Relaxed structures from a DFT study of the Zn vacancy at the threading screw (c-type) dislocation in ZnO (P63mc)

They can include metastable forms and reference structures, such as a clean host or a free molecule. Learned potentials proposed many of the starting structures, and made any amorphous part.

The defect in the dipole's cell (O336Zn335, charge -1, net moment 1 μB), relaxed in r2SCAN:
671
Lattice="17.7143 -19.567 2.6031 20.9673 19.567 -2.603 0 0 10.4225" pbc="T T T"
O 27.646 12.117 -1.493
O 18.028 12.126 -1.396
O 16.41 14.921 -1.389
O 21.226 12.126 -1.266
O 24.443 12.121 -1.298
O 19.603 14.962 -1.161
Zn 14.754 10.257 -1.06
O 22.83 14.947 -1.103
Zn 16.398 7.489 -0.852
Zn 27.697 10.229 -0.922
Zn 16.36 13.032 -0.859
Zn 26.102 7.411 -0.791
Zn 17.999 10.256 -0.792
O 21.205 17.763 -0.845
Zn 19.618 7.443 -0.67
Zn 21.23 10.243 -0.678
Zn 24.47 10.232 -0.721
Zn 26.085 13.035 -0.706
Zn 24.515 4.62 -0.553
Zn 18.001 4.656 -0.578
Zn 22.865 7.431 -0.649
Zn 22.841 13.039 -0.597
Zn 19.598 13.058 -0.648
Zn 17.943 15.854 -0.553
Zn 21.25 4.65 -0.485
Zn 21.205 15.837 -0.409
Zn 19.642 1.88 -0.235
Zn 22.894 1.867 -0.23
O 32.352 1.906 -0.089
O 5.12 4.651 -0.111
Zn 1.856 0.899 0.086
Zn 5.102 0.889 0.095
Zn 37.279 0.893 0.114
O 8.299 4.774 0.092
Zn 14.606 -0.888 0.19
Zn 27.631 -0.851 0.233
Zn 8.306 0.847 0.195
Zn 33.949 0.869 0.197
O 9.765 2.125 0.18
O 34.022 4.653 0.179
O 29.179 -2.019 0.28
O 9.991 7.463 0.426
Zn 16.352 -3.663 0.52
Zn 6.72 3.667 0.503
O 11.455 -4.644 0.619
Zn 26.068 -3.654 0.563
O 11.647 4.649 0.612
O 30.799 4.644 0.643
O 11.598 10.272 0.574
O 30.978 -4.644 0.694
Zn 11.54 1.545 0.761
O 13.216 7.473 0.794
Zn 27.628 -6.52 0.949
Zn 13.133 -3.59 0.86
Zn 30.831 -1.089 0.927
Zn 32.46 3.565 0.877
Zn 9.826 3.924 0.931
Zn 8.279 6.583 0.861
O 29.237 7.445 0.892
O 14.811 10.288 0.923
Zn 29.203 -3.807 1.004
O 8.277 -4.616 1.092
O 13.447 1.996 1.091
O 27.654 4.596 1.142
O 14.839 4.7 1.144
O 16.431 7.476 1.129
O 27.629 10.239 1.057
O 16.399 13.128 1.118
Zn 11.564 -6.502 1.239
O 32.673 -1.9 1.193
O 9.955 -1.714 1.206
O 29.341 1.695 1.199
Zn 11.54 6.532 1.225
O 26.042 7.422 1.187
O 18.022 10.29 1.187
Zn 30.862 -6.496 1.339
Zn 30.91 6.469 1.306
O 19.622 7.439 1.311
O 22.84 7.43 1.332
O 21.226 10.264 1.301
O 24.434 10.26 1.258
O 19.615 13.103 1.331
O 26.035 13.084 1.276
Zn 9.947 -9.332 1.369
O 5.092 -4.62 1.404
O 18.005 4.611 1.404
O 24.469 4.591 1.43
Zn 13.14 9.351 1.391
O 22.825 13.081 1.382
O 17.987 15.93 1.426
Zn 9.97 -3.694 1.511
Zn 29.346 3.595 1.525
O 21.234 4.61 1.498
Zn 29.301 9.297 1.523
Zn 14.732 12.162 1.55
Zn 8.346 -6.519 1.611
O 6.704 -1.814 1.583
O 26.124 1.762 1.613
O 21.208 15.892 1.569
Zn 32.428 -3.747 1.735
O 3.483 -1.812 1.739
O 35.671 -1.768 1.695
O 16.366 1.772 1.669
O 19.611 1.803 1.748
Zn 13.153 3.832 1.661
Zn 27.708 6.472 1.689
Zn 14.759 6.594 1.66
Zn 16.367 9.36 1.707
Zn 27.662 12.071 1.745
O 22.87 1.793 1.753
Zn 26.068 9.286 1.794
Zn 17.961 12.157 1.834
Zn 16.289 14.992 1.802
Zn 17.981 6.522 1.905
Zn 24.474 6.492 1.94
Zn 19.595 9.325 1.89
Zn 22.839 9.309 1.923
Zn 24.448 12.109 1.932
Zn 6.751 -3.747 2.005
Zn 16.347 3.727 1.999
Zn 26.136 3.688 2.025
Zn 21.227 6.517 2.005
Zn 21.203 12.122 1.963
O 17.932 -0.992 2.086
O 21.206 -0.984 2.073
O 24.467 -0.998 2.1
O 1.853 0.981 2.071
O 5.122 0.982 2.084
O 37.251 0.996 2.1
Zn 19.555 14.937 2.07
Zn 22.817 14.907 2.125
Zn 3.493 -3.739 2.17
O 14.569 -1.048 2.225
O 27.681 -1.043 2.224
Zn 27.839 0.914 2.195
O 8.35 1.011 2.198
O 33.892 1.029 2.22
Zn 19.604 3.731 2.177
Zn 22.866 3.718 2.181
Zn 8.253 -0.927 2.282
Zn 11.056 -0.641 2.267
Zn 14.647 0.959 2.289
O 19.576 -14.92 2.427
O 19.578 -3.755 2.365
O 22.832 -3.757 2.386
Zn 5.109 -0.96 2.44
Zn 33.95 -0.956 2.355
Zn 21.171 17.697 2.375
O 16.307 -14.924 2.504
O 16.325 -3.755 2.5
O 26.083 -3.754 2.548
Zn 1.861 -0.951 2.482
Zn 37.282 -0.944 2.472
Zn 17.982 0.948 2.455
Zn 21.247 0.949 2.481
Zn 24.534 0.947 2.454
O 6.747 3.755 2.494
O 17.954 -12.138 2.618
O 21.203 -12.124 2.597
O 19.583 -9.331 2.634
O 17.964 -6.534 2.607
O 21.204 -6.532 2.555
O 24.423 -12.077 2.725
O 16.346 -9.344 2.746
O 22.818 -9.31 2.674
O 24.455 -6.536 2.658
O 11.542 1.121 2.705
O 14.709 -12.121 2.796
O 14.724 -6.574 2.812
O 13.08 -3.797 2.85
Zn 19.579 -1.829 2.798
Zn 22.838 -1.827 2.815
Zn 3.48 1.824 2.799
O 8.347 6.568 2.838
O 26.075 -9.322 2.867
O 27.687 -6.53 2.927
Zn 16.302 -1.807 2.854
O 30.938 -0.986 2.889
Zn 6.708 1.824 2.915
Zn 35.592 1.799 2.865
O 32.381 3.679 2.865
O 9.949 3.851 2.884
Zn 17.952 -15.889 2.994
Zn 21.195 -15.889 2.987
O 13.098 -9.322 3.005
O 29.301 -3.778 2.958
Zn 26.065 -1.804 2.959
O 9.991 9.32 3.025
Zn 14.71 -15.917 3.136
O 11.466 -12.117 3.099
Zn 17.978 -4.626 3.119
Zn 21.205 -4.625 3.062
Zn 5.09 4.631 3.109
Zn 19.585 -13.09 3.173
Zn 22.807 -13.082 3.229
Zn 19.596 -7.449 3.225
O 11.489 -6.509 3.22
Zn 24.436 -4.622 3.151
Zn 9.815 1.921 3.225
O 11.602 6.498 3.208
Zn 16.353 -13.101 3.265
Zn 17.987 -10.285 3.292
Zn 21.2 -10.265 3.262
O 9.879 -9.314 3.348
Zn 16.391 -7.469 3.345
Zn 22.811 -7.427 3.258
O 30.924 -6.466 3.322
Zn 14.778 -4.677 3.316
Zn 29.208 -1.802 3.264
Zn 32.308 1.732 3.27
Zn 34.059 4.588 3.341
O 30.844 6.477 3.291
Zn 24.406 -10.224 3.388
Zn 26.025 -7.435 3.447
Zn 13.198 -1.935 3.413
Zn 8.25 4.683 3.395
O 13.207 9.297 3.371
Zn 13.133 -13.094 3.507
Zn 14.762 -10.273 3.472
Zn 27.615 -4.622 3.457
O 9.765 -3.838 3.481
O 29.167 3.702 3.525
O 29.246 9.293 3.505
O 14.815 12.118 3.527
Zn 27.644 -10.228 3.648
Zn 13.164 -7.459 3.638
O 8.247 -6.551 3.592
O 13.145 3.59 3.631
O 14.791 6.464 3.635
Zn 9.925 7.453 3.643
O 32.47 -3.551 3.71
O 27.628 6.484 3.674
O 16.41 9.293 3.685
O 27.63 12.096 3.725
Zn 11.547 -10.278 3.776
Zn 29.248 -7.408 3.76
Zn 11.544 -4.626 3.816
Zn 30.896 4.577 3.845
O 26.03 9.292 3.774
Zn 11.541 10.27 3.806
O 18.014 12.124 3.811
O 16.417 14.962 3.78
Zn 11.476 4.644 3.864
O 18.004 6.468 3.884
O 24.432 6.462 3.921
O 19.618 9.295 3.869
O 22.831 9.295 3.903
O 21.224 12.122 3.944
O 24.439 12.127 3.912
Zn 9.947 -7.464 4.005
Zn 30.798 -4.587 3.952
O 6.674 -3.653 3.995
O 11.347 -1.381 3.976
O 16.378 3.65 3.978
O 26.04 3.625 4.016
O 21.221 6.48 3.983
Zn 13.125 7.448 4.04
O 30.721 0.923 4.051
Zn 29.309 7.413 4.108
O 19.609 14.948 4.053
O 22.836 14.947 4.107
O 3.459 -3.679 4.151
O 27.527 0.725 4.228
Zn 29.041 1.914 4.236
O 19.6 3.677 4.155
O 22.822 3.669 4.161
Zn 14.75 10.258 4.151
O 8.174 -0.797 4.263
O 33.954 -0.822 4.348
O 14.626 0.842 4.29
Zn 12.792 1.731 4.344
Zn 14.696 4.616 4.336
Zn 27.689 10.209 4.297
Zn 16.353 13.072 4.322
Zn 8.269 -4.769 4.371
Zn 9.555 -2.145 4.355
Zn 32.066 -1.654 4.432
O 5.051 -0.882 4.421
O 37.271 -0.884 4.45
O 17.948 0.891 4.433
O 24.42 0.868 4.435
Zn 27.685 4.656 4.402
Zn 16.355 7.441 4.355
Zn 26.075 7.43 4.421
Zn 17.978 10.25 4.41
O 21.218 17.756 4.359
O 1.838 -0.893 4.461
O 21.2 0.892 4.461
Zn 19.594 7.44 4.537
Zn 21.218 10.239 4.531
Zn 24.458 10.24 4.49
Zn 26.081 13.042 4.506
Zn 5.094 -4.661 4.629
Zn 17.952 4.642 4.634
Zn 22.846 7.434 4.562
Zn 19.591 13.044 4.56
Zn 22.836 13.039 4.614
Zn 24.475 4.626 4.654
Zn 21.218 4.65 4.725
Zn 17.953 15.832 4.666
O 16.357 -1.875 4.843
O 19.603 -1.876 4.78
O 22.865 -1.881 4.798
Zn 35.57 -1.836 4.841
O 3.513 1.872 4.782
Zn 16.258 1.858 4.798
Zn 21.21 15.832 4.796
Zn 6.667 -1.877 4.903
O 26.154 -1.88 4.945
Zn 26.084 1.833 4.891
O 6.808 1.862 4.9
O 35.673 1.89 4.855
O 17.946 -15.812 4.975
O 21.207 -15.817 4.969
O 21.226 -4.651 5.043
Zn 3.454 -1.883 4.974
Zn 19.575 1.875 4.965
Zn 22.835 1.869 4.978
O 14.684 -15.821 5.116
O 17.97 -4.652 5.1
O 24.493 -4.653 5.135
O 5.148 4.643 5.093
O 16.336 -13.044 5.245
O 19.592 -13.04 5.153
O 22.834 -13.029 5.211
O 21.218 -10.239 5.242
O 19.599 -7.447 5.205
O 22.848 -7.433 5.239
O 29.496 -1.884 5.218
O 10.13 1.886 5.156
O 17.982 -10.263 5.27
O 16.38 -7.493 5.323
O 14.792 -4.773 5.297
Zn 17.991 -0.888 5.307
Zn 21.237 -0.899 5.3
Zn 24.496 -0.893 5.334
Zn 1.873 0.901 5.296
Zn 5.138 0.891 5.312
Zn 37.298 0.899 5.314
O 32.563 2.135 5.316
O 34.108 4.76 5.321
Zn 17.927 -17.739 5.404
O 24.457 -10.221 5.366
O 26.099 -7.444 5.426
O 27.761 -4.648 5.435
O 13.328 -2.121 5.389
Zn 27.838 -0.894 5.426
Zn 14.788 -0.844 5.406
Zn 8.482 0.887 5.401
Zn 34.056 0.902 5.382
O 8.404 4.654 5.366
O 13.089 -13.049 5.483
O 14.724 -10.252 5.452
O 13.1 -7.461 5.623
Zn 19.608 -3.678 5.598
Zn 22.848 -3.68 5.615
O 10.004 7.45 5.624
Zn 16.33 -14.959 5.738
Zn 19.575 -14.947 5.657
O 29.338 -7.453 5.741
Zn 16.371 -3.665 5.711
Zn 6.738 3.663 5.733
Zn 17.978 -12.148 5.85
Zn 21.197 -12.122 5.828
O 11.491 -10.269 5.759
Zn 17.995 -6.486 5.832
Zn 21.215 -6.479 5.789
O 11.446 -4.645 5.814
Zn 26.085 -3.666 5.78
O 11.634 4.645 5.838
O 30.765 4.663 5.841
O 11.599 10.256 5.787
Zn 19.597 -9.306 5.866
Zn 22.81 -9.285 5.91
Zn 24.447 -6.473 5.895
O 30.964 -4.638 5.928
Zn 14.752 -12.148 6.012
Zn 24.397 -12.092 5.97
Zn 16.391 -9.349 5.978
O 9.877 -7.467 5.989
Zn 11.554 -1.54 5.97
Zn 30.874 1.448 5.975
O 13.203 7.447 6.018
Zn 26.042 -9.294 6.098
Zn 14.811 -6.583 6.062
Zn 27.669 -6.472 6.147
Zn 13.266 -3.922 6.136
Zn 9.956 3.591 6.076
Zn 32.568 3.892 6.133
Zn 8.332 6.499 6.056
O 29.223 7.475 6.09
O 14.81 10.26 6.131
Zn 13.158 -9.339 6.233
Zn 29.292 -3.553 6.163
O 28.98 1.959 6.232
Zn 11.549 -12.157 6.336
O 8.256 -4.697 6.348
O 9.648 -1.993 6.299
O 14.814 4.616 6.31
O 16.413 7.443 6.333
O 27.642 10.283 6.276
O 16.438 13.043 6.304
Zn 11.552 -6.53 6.422
O 13.138 1.717 6.417
O 27.608 4.677 6.38
O 26.025 7.461 6.401
O 18.028 10.249 6.39
O 32.463 -1.698 6.495
Zn 11.525 6.502 6.461
Zn 30.893 6.509 6.506
O 19.623 7.43 6.518
O 22.838 7.434 6.543
O 21.232 10.259 6.512
O 24.436 10.275 6.469
O 19.631 13.084 6.541
O 26.052 13.102 6.486
Zn 9.95 -9.347 6.576
Zn 30.854 -6.48 6.562
O 5.093 -4.612 6.61
O 18.001 4.616 6.619
O 24.454 4.6 6.636
Zn 13.14 9.328 6.601
O 22.839 13.083 6.593
Zn 13.121 3.695 6.727
O 21.232 4.611 6.707
Zn 29.306 9.324 6.736
Zn 14.746 12.132 6.749
O 18.026 15.911 6.654
Zn 32.44 -3.669 6.803
O 35.716 -1.81 6.836
O 16.39 1.814 6.796
Zn 14.745 6.517 6.833
O 21.241 15.888 6.777
Zn 8.335 -6.592 6.859
Zn 9.942 -3.83 6.867
O 6.732 -1.77 6.877
O 26.098 1.752 6.876
Zn 29.289 3.762 6.864
Zn 27.691 6.548 6.927
Zn 16.364 9.327 6.908
O 3.493 -1.808 6.957
O 19.611 1.808 6.95
O 22.856 1.797 6.963
Zn 26.077 9.326 7.01
Zn 17.996 12.102 7.046
Zn 17.979 6.525 7.114
Zn 19.608 9.311 7.102
Zn 22.848 9.312 7.134
Zn 24.469 12.124 7.143
Zn 16.403 14.848 7.057
Zn 6.751 -3.726 7.205
Zn 16.343 3.746 7.22
Zn 26.115 3.694 7.23
Zn 21.23 6.516 7.216
Zn 24.473 6.501 7.152
Zn 21.224 12.115 7.176
O 17.968 -0.983 7.297
O 21.234 -0.983 7.285
O 24.51 -1.002 7.319
O 1.88 0.98 7.281
O 5.157 0.993 7.297
O 37.295 0.986 7.304
Zn 19.604 14.913 7.28
Zn 22.851 14.909 7.337
O 17.959 -17.69 7.387
Zn 3.497 -3.736 7.387
O 14.742 -1.009 7.408
O 8.521 1.049 7.438
O 34.058 1.028 7.387
Zn 19.604 3.734 7.382
Zn 22.861 3.721 7.397
O 27.887 -1.07 7.467
Zn 8.451 -0.959 7.5
Zn 34.151 -0.916 7.518
Zn 12.038 0.645 7.479
Zn 14.842 0.928 7.495
Zn 27.833 0.947 7.507
O 19.595 -14.92 7.639
O 19.599 -3.752 7.58
O 22.854 -3.762 7.595
Zn 31.375 -0.609 7.55
Zn 21.242 17.687 7.595
O 16.334 -14.913 7.72
O 16.344 -3.754 7.703
Zn 1.868 -0.951 7.693
Zn 37.304 -0.953 7.672
Zn 5.12 -0.948 7.665
Zn 21.237 0.949 7.694
Zn 24.498 0.943 7.678
Zn 17.988 0.959 7.653
O 6.763 3.754 7.714
O 17.972 -12.133 7.83
O 21.222 -12.13 7.809
O 19.595 -9.333 7.846
O 17.976 -6.535 7.814
O 21.217 -6.536 7.768
O 26.11 -3.76 7.759
O 24.464 -12.121 7.947
O 22.836 -9.325 7.888
O 24.466 -6.533 7.874
O 11.55 -1.117 7.914
O 30.867 1.164 7.914
O 14.741 -12.084 7.992
O 16.362 -9.332 7.957
O 14.745 -6.564 8.039
Zn 19.61 -1.826 8.013
Zn 22.869 -1.832 8.02
Zn 3.509 1.83 8.006
O 8.363 6.573 8.033
O 26.082 -9.33 8.076
O 27.706 -6.545 8.125
O 13.142 -3.848 8.089
Zn 16.384 -1.823 8.126
Zn 26.157 -1.802 8.088
Zn 6.788 1.807 8.065
Zn 35.696 1.824 8.125
O 10.009 3.798 8.066
O 32.479 3.877 8.085
Zn 17.97 -15.888 8.204
Zn 21.215 -15.889 8.196
O 13.102 -9.312 8.214
O 29.36 -3.743 8.159
O 9.986 9.319 8.237
Zn 14.728 -15.897 8.332
O 11.471 -12.103 8.32
Zn 18 -4.629 8.32
Zn 21.226 -4.628 8.274
Zn 5.108 4.623 8.331
Zn 19.599 -13.091 8.385
Zn 22.823 -13.091 8.444
Zn 19.607 -7.45 8.436
O 11.489 -6.491 8.406
Zn 24.459 -4.616 8.372
Zn 13.277 -1.919 8.433
Zn 32.602 1.943 8.423
O 11.599 6.509 8.444
Zn 16.366 -13.088 8.471
Zn 17.997 -10.282 8.505
Zn 21.211 -10.27 8.474
Zn 22.825 -7.437 8.468
O 30.925 -6.497 8.544
Zn 8.31 4.675 8.533
O 30.84 6.5 8.486
Zn 24.425 -10.255 8.594
O 9.882 -9.287 8.558
Zn 16.412 -7.466 8.57
Zn 26.039 -7.44 8.648
Zn 14.841 -4.68 8.601
Zn 27.665 -4.634 8.612
Zn 9.894 1.935 8.626
Zn 34.17 4.674 8.632
O 13.207 9.313 8.581
Zn 13.176 -13.017 8.726
Zn 14.775 -10.245 8.685
Zn 29.274 -1.873 8.728
O 13.325 3.84 8.698
O 29.248 9.296 8.716
O 14.823 12.114 8.731
Zn 13.165 -7.447 8.839
O 8.299 -6.457 8.835
O 32.624 -3.784 8.779
O 9.947 -3.585 8.837
O 29.29 3.564 8.835
O 14.842 6.551 8.815
Zn 27.645 -10.249 8.857
O 27.66 6.444 8.905
Zn 9.922 7.454 8.864
O 16.428 9.326 8.889
Zn 11.547 -10.256 8.99
Zn 29.249 -7.429 8.981
Zn 11.546 4.625 9.035
O 26.045 9.282 8.989
Zn 11.536 10.266 9.016
Zn 11.615 -4.64 9.068
Zn 30.866 -4.609 9.129
Zn 30.944 4.617 9.093
O 18.024 6.48 9.097
O 24.449 6.457 9.132
O 19.63 9.296 9.083
O 22.839 9.293 9.115
Zn 9.966 -7.442 9.237
O 6.714 -3.646 9.185
O 11.745 1.381 9.189
O 26.075 3.63 9.211
O 16.417 3.653 9.211
O 21.238 6.478 9.195
Zn 13.141 7.46 9.232
O 31.074 -1.187 9.314
Zn 29.317 7.421 9.337
O 3.493 -3.678 9.366
O 19.634 3.676 9.363
O 22.854 3.669 9.376
Zn 8.398 -4.613 9.541
O 8.47 -0.839 9.502
O 34.225 -0.814 9.498
O 14.917 0.797 9.476
O 27.791 0.806 9.493
Zn 6.737 -7.436 9.555
Zn 10.308 -1.727 9.556
O 5.147 -0.89 9.643
O 18.041 0.882 9.634
Zn 13.538 2.145 9.569
Zn 27.769 4.576 9.591
Zn 14.823 4.767 9.59
Zn 32.77 -2.094 9.685
O 1.896 -0.895 9.673
O 37.362 -0.882 9.652
O 21.255 0.892 9.674
O 24.5 0.88 9.656
Zn 29.637 1.711 9.666
Zn 5.145 -4.642 9.842
Zn 6.84 -1.857 10.007
O 19.573 -1.874 9.995
O 22.834 -1.882 10.002
Zn 26.207 1.836 10.045
O 3.488 1.874 9.989
O 16.279 -1.861 10.111
O 26.077 -1.892 10.076
Zn 35.735 -1.87 10.142
O 6.735 1.877 10.056
Zn 16.427 1.876 10.117
O 35.626 1.861 10.108
O 17.965 -15.813 10.187
O 21.221 -15.812 10.177
Zn 3.526 -1.877 10.177
O 14.712 -15.805 10.322
O 17.942 -4.643 10.303
O 21.208 -4.65 10.254
O 19.593 -13.033 10.364
O 22.835 -13.037 10.424
O 19.583 -7.439 10.416
O 22.834 -7.435 10.447
O 24.473 -4.652 10.353
O 12.955 -1.884 10.364
O 16.345 -13.027 10.453
O 17.97 -10.242 10.484
O 21.211 -10.238 10.453
O 16.342 -7.441 10.546
Zn 17.95 -0.891 10.524
Zn 21.212 -0.9 10.513
Zn 24.454 -0.893 10.537
Zn 17.962 -17.74 10.618
O 24.447 -10.232 10.572
O 26.07 -7.469 10.628
O 14.685 -4.652 10.572
O 27.681 -4.722 10.594
O 13.124 -12.996 10.703
O 14.727 -10.222 10.664
O 13.085 -7.446 10.82
Zn 19.589 -3.678 10.807
Zn 22.831 -3.678 10.828
Zn 16.363 -14.94 10.943
Zn 19.592 -14.941 10.869
Zn 21.203 -12.121 11.04
O 11.49 -10.25 10.969
O 29.324 -7.451 10.963
Zn 21.205 -6.478 10.999
Zn 17.985 -12.129 11.061
Zn 19.595 -9.299 11.078
Zn 22.808 -9.288 11.117
Zn 17.984 -6.474 11.051
Zn 24.434 -6.475 11.1
Zn 14.785 -12.106 11.241
Zn 24.407 -12.106 11.168
Zn 16.385 -9.305 11.192
O 9.886 -7.449 11.214
Zn 26.028 -9.312 11.308
Zn 14.758 -6.498 11.258
Zn 13.156 -9.315 11.446
Zn 11.55 -12.139 11.541
O 17.941 -17.693 12.601
